DFT results

thortveitite-type Ca<sub>2</sub>As<sub>2</sub>O<sub>7</sub> in C2/m | DFT (r2SCAN) | density ρ 3.59 g/cm³ | formation energy ΔE<sub>cp</sub> relative to the most competing phases 9 meV per atom | cohesive energy (E<sub>coh</sub>) 4.98 eV per atom
rhombohedral Hg (12-32) surface | r²SCAN+rVV10 | workfunction 4.37 eV; vs observed: Hg (solid, R-3m): work function 4.43 eV (polycrystal, 173 K)
Al1 As2 Ga1 Se4 Zn4 in Pmm2 | G0W0 with spin-orbit coupling | calculated band-gap energy 2.32 eV
B2 Fe2 Ga1 in I4<sub>1</sub>/amd | DFT (r2SCAN) | density ρ 7.38 g/cm³ | formation energy ΔE<sub>cp</sub> relative to the most competing phases 77 meV per atom | cohesive energy (E<sub>coh</sub>) 5.05 eV per atom | DOS at E<sub>F</sub> 0.21 per eV per atom
Cs1 Hf2 N3 in Cmc2<sub>1</sub> | hybrid DFT (HSE06) | calculated band-gap energy 3.14 eV
Al4 C4 Th1 in I4 | DFT (r2SCAN) | formation energy from the elements -0.33 eV per atom
half-Heusler MgPdSb | r²SCAN+rVV10 | V/N 20.6 Å³ per atom
B1 Rb1 S2 in R-3c | DFT (r2SCAN) | formation energy from the elements -1.02 eV per atom
AgIn(CO3)2 in R-3, N on O's site | the study of a defect (r²SCAN, against HSE06's band edges, with one trapped carrier's self-interaction removed) | ΔH<sub>f</sub> of the defect at E<sub>F</sub> = E<sub>VBM</sub> + E<sub>g</sub>/2 in its most favorable growth limit 2.68 eV
Ba1 Cu2 S4 Ti1 in P222<sub>1</sub> | hybrid DFT (HSE06) | calculated smallest direct band-gap energy E<sub>g</sub>,dir 2.46 eV | calculated band gap including spin-orbit coupling 2.20 eV
Cs4Ag21Cd12 in P-3 | r²SCAN+rVV10 | formation energy from the elements -0.03 eV per atom
Ag1 Al5 Se6 Te2 in C2 | r²SCAN+rVV10 | V/N 26.1 Å³ per atom
Bi8 Cs1 Nb16 Ta28 in P4/mmm | DFT (r2SCAN) | net magnetic moment μ 0.00 Bohr magnetons per atom
Sn6SiO8 in P63mc, (21-30) surface | DFT (r2SCAN) | surface formation energy 0.35 J/m^2
Cl1 Ga1 Te1 in Pnma | r²SCAN+rVV10 | formation energy from the elements -0.86 eV per atom
H16 Ru3 Sr5 in R3m, neutral V<sub>Ru</sub>, ruthenium chemical potential at its upper limit | DFT (r2SCAN) | E<sub>form</sub> 0.63 eV